DFT results

DFT (r2SCAN) predicts that Li2AgSnF8 (space group Cmmm) has an atomic volume of 12 Å³/atom.
DFT (r2SCAN) gives Hf4GeSi (space group P4/mcc) an atomic volume of 19 Å³/atom.